Computed values

Task: estimate the r2SCAN+rVV10 result for La4As2TeS (Imma).
Answer: mean Bader basin volume (La) 23.4 Å³, mean Bader basin volume (As) 35.1 Å³, mean Bader basin volume (Te) 40.3 Å³ and mean Bader basin volume (S) 31.9 Å³

Task: estimate the r2SCAN+rVV10 result for K3YbAt6 (C2).
Answer: sizes of spin moments (with spin-orbit coupling, Yb) 0.42 μB and net spin moment (with spin-orbit coupling) 0.49 μB per formula unit

Task: estimate the r2SCAN+U+rVV10 result for ordered VBr1.5Cl0.5 (C2/m).
Answer: electrons per atom (filled shells, V 3d) 3.7, band centre from the valence band top (filled shells, V 3d) -0.96 eV, electrons per atom (filled shells, Br 4p) 5.4, band centre from the valence band top (filled shells, Br 4p) -3.35 eV, electrons per atom (filled shells, Cl 3p) 5.5 and band centre from the valence band top (filled shells, Cl 3p) -4.05 eV

Task: estimate the r2SCAN result for HfPd7 (I4/mmm).
Answer: electrons per atom (filled shells, Hf 5d) 2.7, band centre from the Fermi level (filled shells, Hf 5d) -3.23 eV, electrons per atom (filled shells, Pd 4d) 9.3 and band centre from the Fermi level (filled shells, Pd 4d) -2.65 eV

Task: estimate the GW (G0W0 from r2SCAN) result for Ag2HgGeTe2S2 (C2).
Answer: calculated band gap 0.84 eV

Task: estimate the HSE06 result for BaSc2Si3O10 (P2_1/m).
Answer: calculated band gap 6.84 eV

Q: What does r2SCAN give for LaAg2Al (P6_3/mmc)?
A: The interband ε2 (3 eV) is 7.0 and the interband ε2 (5 eV) is 7.4.

Task: estimate the r2SCAN result for MnCr2HfS6 (R3).
Answer: cohesive energy with spin-orbit coupling 4.60 eV/atom

Q: What does r2SCAN give for Ca2Pd4InSi3 (P-4m2)?
A: The interband ε2 (3 eV) is 3.8 and the interband ε2 (5 eV) is 6.0.

Q: What does r2SCAN+rVV10 shifted to the HSE06 gap give for Br3Cl (P-1)?
A: The refractive index at long wavelengths is 2.21, the electronic permittivity is 4.90, the refractive index at 589 nm is 2.39, the birefringence at long wavelengths is 0.901, the birefringence at 589 nm is 1.123 and the Abbe number is 8.4.

Task: estimate the r2SCAN+rVV10 result for C11H14BrKN4O2Pt (C2/m).
Answer: formation energy -0.24 eV/atom

Task: estimate the r2SCAN result for La2Fe2B2C (C2/m).
Answer: nearest neighbours (Fe–C) 1.80 Å, nearest neighbours (Fe–B) 2.02 Å and nearest neighbours (La–C) 2.62 Å

Q: What does r2SCAN give for CaRh4Si2 (P4_2/mnm)?
A: The unscreened plasma energy of free electrons is 3.58 eV, the least unscreened plasma energy over polarisations is 2.64 eV, the lowest plasmon is 16.35 eV, the sunlight absorbed by an opaque piece is 39 %, the daylight through a 10 nm film is 17 % and the width of hyperbolic range is 0.00 eV.

Task: estimate the r2SCAN result for Ba2Pd6SiAs (R-3m).
Answer: mean interband ε2 from 800 to 2500 nm 22

Q: What does r2SCAN give for Mn2AuSe4 (C2/m)?
A: The calculated whole band gap of the insulating spin is 0.89 eV.

Task: estimate the r2SCAN result for CeScS3 (Pnma).
Answer: electrons per atom (filled shells, Ce 5d) 1.7, electrons per atom (filled shells, Ce 4f) 1.2, band centre from the valence band top (filled shells, Ce 4f) -0.27 eV, electrons per atom (filled shells, Sc 3d) 1.6, electrons per atom (filled shells, S 3p) 4.7 and band centre from the valence band top (filled shells, S 3p) -3.08 eV